We ran phonons alone in r2SCAN, at 300 K on CuSe (space group F-43m) and found that its mean free path of electrons at 300 K in r2SCAN is 5.2 nm.
We ran phonons alone in r2SCAN, at 300 K on BaPtSn3 (space group I4mm) and found that its mean free path of electrons at 300 K in r2SCAN is 10.9 nm.
When radium niobium oxide (RaNbO3) (space group No. 221) is calculated with phonons alone in r2SCAN, at 300 K, the mean free path of electrons at 300 K in r2SCAN is 13.7 nm.
When YCu3Al2 (space group Cmmm) is calculated with phonons alone in r2SCAN, at 300 K, the mean free path of electrons at 300 K in r2SCAN is 11.5 nm.
We ran phonons alone in r2SCAN, at 300 K on lithium palladium hydride (Li3PdH3) (space group No. 129) and found that its mean free path of electrons at 300 K in r2SCAN is 37.5 nm.
When CaYTe2 (space group P4/mmm) is calculated with phonons alone in r2SCAN, at 300 K, the mean free path of electrons at 300 K in r2SCAN is 7.3 nm.
We ran phonons alone in r2SCAN, at 300 K on beta-ZrSi (space group Cmcm) and found that its mean free path of electrons at 300 K in r2SCAN is 18.6 nm.
We ran phonons alone in r2SCAN, at 300 K on palladium indium germanide (Pd5InGe) (space group No. 123) and found that its mean free path of electrons at 300 K in r2SCAN is 20.9 nm.